Simulation summary

IrPt7 in Fm-3m, neutral H interstitial, 32-atom simulation cell by HISS => D(E) averaged from about 0.4 eV below to about 0.4 eV above E_F 1.045 states/eV per atom
ZrRh3Zn2 in P-3m1 by PET-MAD-S 1.6 (machine-learned potential) (remark: without LO-TO splitting) => maximum zone-center phonon frequency (no LO-TO splitting) 224 cm-1
SrIrBN (100) surface in P4/nmm, 16.9 Å thick layer by HSE06 => calculated band gap 0.00 eV
Mg2Zn3Te5 (100) surface in I-4m2, 4.4 Å thick layer by PBEsol => electron affinity 3.21 eV
LaIrSbO6 in P312 by MACE-MPA-0 (machine-learned potential) => V/N 14.2 Å³ per atom
NiZnAs (001) surface in P4/nmm, 11.0 Å thick layer by PBEsol+DMFT => largest long-lived d-shell local moment in the paramagnetic state 0.073 Bohr magnetons, largest instantaneous d-electron local moment 0.956 Bohr magnetons, quasiparticle mass renormalization 1.223
Y8GeP3Se4 in R-3m, S on the P site, on 1 of 6 sublattice sites by HSE06 => D(E) averaged from about 0.4 eV below to about 0.4 eV above E_F 0.279 states/eV per atom
V4SnC2Se in P-6m2 by r2SCAN => enthalpy of formation -0.55 eV/atom